Calculated properties

When Ti₂V₃P₅ (titanium vanadium phosphide) [R3̄m, #166] is calculated with r²SCAN+rVV10, the largest atomic moment is 1.26 μB, the magnetisation is 0.00 T, the size of the spin polarisation at Fermi level is 0.00 % and the lead of parallel spins over the best other order is -95 meV per magnetic atom. We ran r²SCAN+rVV10 on the (101̄0) surface plane of Sc₂CrCo₃ intermetallic [P6₃/mmc, #194] and found that its work function is 3.38 eV. We ran DFT-HSE06 on Na₂SrSnSe₄ (sodium strontium tin selenide) [I4̄2m, #121] and found that its calculated least direct gap is 2.91 eV. When YMn₂AlGe (yttrium manganese aluminum germanide) [I4mm, #107] is calculated with DFT-r2SCAN, the density is 5.38 g/cm³, the energy above competing phases is 82 meV/atom, the cohesive energy is 4.09 eV/atom and the states at Fermi level is 0.52 per eV per atom. When Gd₂Ni₂O₅ (gadolinium nickel oxide) [Pmc2₁, #26] is calculated with r²SCAN+U, the calculated least direct gap is 2.20 eV. When InTaN [Pmc21] is calculated with DFT-r2SCAN, the density is 10.54 g/cm³, the cohesive energy is 5.90 eV/atom and the states at Fermi level is 0.22 per eV per atom. When the (0001) surface plane of Fe₆UO₁₂ (iron uranium oxide) [R3̄, #148] is calculated with DFT-r2SCAN, the ionization energy is 6.50 eV. We ran DFT-r2SCAN on the (211) surface plane of TaMn intermetallic [Pm3̄m, #221] (no spin) and found that its work function is 3.83 eV.